First-principles data

cubic boron arsenide, interstitial oxygen atom | DFT-HSE06 | nearest-neighbour distance d<sub>NN</sub> of O (neighbour: B), charge 0: 1.37 Å